Computed values

Ga at the Σ7 (321)[-111] symmetric tilt grain boundary in fcc Al, substituting for Al 1.2 Å from the boundary plane, one solute atom per 1.19 nm² by r2SCAN (remark: this method missed its lab check) => impurity segregation energy with respect to the substitutional position in bulk Al (negative = attractive) -0.23 eV